Calculated properties

crystal	space group	theory	volume [Å³ per atom]
Al<sub>2</sub>Hf<sub>3</sub>ZrC<sub>2</sub>	P3m1	vdW-DF2	18